Simulation summary

Formula, Symmetry, Case, Theory, Remark, Work function Φ [eV]
AlTi5Sb2, #140, "(101) surface, 11.5 Å film", PBEsol, -, 3.91
Ag2TcBr6, R-3, "sheet, 1 layer", r²SCAN+rVV10, -, 5.99
Fe2Ir, C2/m, "(110) surface, 7.9 Å film", HISS, "doubtful: the run may have ended in a false, metastable or unconverged electronic or spin state", 4.06
ZnAg8Au2, -, "film with its surfaces parallel to the (001) planes, about 12 Å thick (on the ordered crystal's own axes), with Cd for the outermost Ag", HSE06, -, 3.98
NiMnSTe, #160, "isolated sheet, 2 layers", r2SCAN, doubtful, 4.83
Nb4Mo3Cr, P4/mmm, "(110) surface, 11.2 Å film", r2SCAN, -, 4.51
NiVGe, #62, "(001) surface, 14.0 Å film", WC, -, 4.50
SnAg, #87, "(100) surface, 5.3 Å film", r2SCAN, -, 4.51
Al4Co3, #166, "(0001) surface, 19.2 Å film", WC, -, 4.51
Fe2Pt3, Fdd2, "(100) surface, 9.2 Å film", PBEsol, -, 5.38
Ga2Ca8Si, #12, "(100) surface, 8.5 Å film", PBEsol, -, 2.81
GaZr4Si, -, "film with its surfaces parallel to the (101) planes, about 8 Å thick (on the ordered crystal's own axes)", PBEsol, -, 3.56